The (100) surface of Ni8SnAs2 [P-1] (8.2 Å film) was studied in DFT (r2SCAN), where its vacuum work function equals 4.7 eV.

The (101) surface of V5WRu4 [P4/mmm] (11.7 Å film) was studied in MVS, where its vacuum work function equals 4.1 eV.